Computed values

loss of one O atom from adsorbed CH3CO to the Ru(0001) surface, leaving CH3C* and O*; RPBE//rev-vdW-DF2; reaction barrier measured from the adsorbed reactant: 0.96 eV
the reaction CH3C(N)NH2* → CH3C(N)NH* + H* on Al/Co-terminated CoAl(110); r²SCAN+rVV10//rev-vdW-DF2 (remark: the same calculation in rev-vdW-DF2 missed its lab check; the slab's lower magnetic state isn't used); reaction barrier measured from the adsorbed reactant: 1.03 eV
reaction cyclo[CH2CH2CH2CH2CH2]* → cyclo[CH2CH2CH2CH2CH]* + H* on N-terminated ε-TaN(10-11); r²SCAN+rVV10//rev-vdW-DF2 (remark: the same calculation in rev-vdW-DF2 missed its lab check); reaction barrier measured from the adsorbed reactant: 0.30 eV; transition-state energy relative to the gas-phase reactant: -0.62 eV
CH3NH2* → CH2NH2* + H* on C49 TiSi2(021) (Si-terminated, a < c < b setting); r²SCAN+rVV10//rev-vdW-DF2 (remark: the same calculation in rev-vdW-DF2 missed its lab check); reaction barrier measured from the adsorbed reactant: 1.20 eV; transition-state energy relative to the gas-phase reactant: 0.08 eV
loss of one H atom from adsorbed CHCHCHO to the Cu(111) surface, leaving CHCHCO* and H*; optB88-vdW//rev-vdW-DF2 (remark: the same calculation in rev-vdW-DF2 missed its lab check); reaction barrier measured from the adsorbed reactant: 0.99 eV
reaction Ru(Me-amd)2* → Ru(CH3NC(CH3)NCH2)(Me-amd)* + H* on Ru/Si-terminated CsCl-type RuSi(110), Me-amd: N,N'-dimethylacetamidinate; rev-vdW-DF2 (remark: this method missed its lab check; the barrier may be far too high, as the path may not begin at the reactant's lowest pose); reaction barrier measured from the adsorbed reactant: 1.35 eV
loss of one F atom from adsorbed SiHF2 to the Rh(111) surface, leaving SiHF* and F*; optB88-vdW//rev-vdW-DF2 (remark: the same calculation in rev-vdW-DF2 missed its lab check); reaction barrier measured from the adsorbed reactant: 1.29 eV
*MoO(OH)N → *MoON + *OH on β-Mo2N(001) (Mo/N-terminated); optB88-vdW//rev-vdW-DF2 (remark: the same calculation in rev-vdW-DF2 missed its lab check); reaction barrier measured from the adsorbed reactant: 1.07 eV
the reaction Mo(cyclo[CCHCHCHCHCH])* → Mo* + cyclo[CCHCHCHCHCH]* on Mo(321); RPBE//rev-vdW-DF2 (remark: the barrier may be far too high, as the path may not begin at the reactant's lowest pose); reaction barrier measured from the adsorbed reactant: 1.55 eV
cyclo[CH(O)CHCHCHCHCH]* → C6H6* + O* on Ir(211); RPBE//rev-vdW-DF2; reaction barrier measured from the adsorbed reactant: 1.15 eV
MoSi2(110) surface step SiCl3F(a) → SiCl3(a) + F(a) (tetragonal phase, Mo/Si-terminated); r²SCAN+rVV10//rev-vdW-DF2 (remark: the same calculation in rev-vdW-DF2 missed its lab check; only an estimate, as no saddle converged); reaction barrier measured from the adsorbed reactant: 1.04 eV; transition-state energy relative to the gas-phase reactant: -0.59 eV
surface reaction Ti(NH)Br2(ads) → Ti(HBr)NBr(ads) on TiN(100) with N/Ti termination; optB88-vdW//rev-vdW-DF2 (remark: the same calculation in rev-vdW-DF2 missed its lab check); reaction barrier measured from the adsorbed reactant: 2.96 eV
elementary step Hf(CH2)* + * → Hf* + CH2* on HfN(100) (Hf/N termination); optB88-vdW//rev-vdW-DF2 (remark: the same calculation in rev-vdW-DF2 missed its lab check; the program warned about an electronic state); reaction barrier measured from the adsorbed reactant: 1.92 eV
H atom transfer from adsorbed CH3CH2CH2N(CH3)CH3 to the Al-terminated θ-CuAl2(001) surface, leaving CH3CHCH2N(CH3)CH3*; rev-vdW-DF2 (remark: this method missed its lab check); reaction barrier measured from the adsorbed reactant: 1.27 eV; transition-state energy relative to the gas-phase reactant: 0.22 eV
decomposition of chemisorbed or physisorbed SiH3N(CH3)2 to surface-bound SiH2N(CH3)2 and H on Co/Si-terminated CoSi(100); rev-vdW-DF2 (remark: this method missed its lab check; it probably has a faster way to split); reaction barrier measured from the adsorbed reactant: 0.07 eV; transition-state energy relative to the gas-phase reactant: -1.98 eV
the reaction CH* → C* + H* on Si-terminated NbSi2(10-12); optB88-vdW//rev-vdW-DF2 (remark: the same calculation in rev-vdW-DF2 missed its lab check); reaction barrier measured from the adsorbed reactant: 1.57 eV
Ni(NO)* ⟶ Ni* + NO* dissociation on the mixed Al/Ni-terminated (110) facet of NiAl; r²SCAN+rVV10//rev-vdW-DF2 (remark: the same calculation in rev-vdW-DF2 missed its lab check; an earlier saddle may be higher); reaction barrier measured from the adsorbed reactant: 0.73 eV
loss of one H atom from adsorbed BH2 to the Co(0001) surface, leaving BH* and H*; optB88-vdW//rev-vdW-DF2 (remark: the same calculation in rev-vdW-DF2 missed its lab check); reaction barrier measured from the adsorbed reactant: 0.17 eV
HF(a) → F(a) + H(a) dissociation step on the Si-terminated NiSi2(111) facet; RPBE//rev-vdW-DF2; reaction barrier measured from the adsorbed reactant: 0.65 eV; transition-state energy relative to the gas-phase reactant: 0.59 eV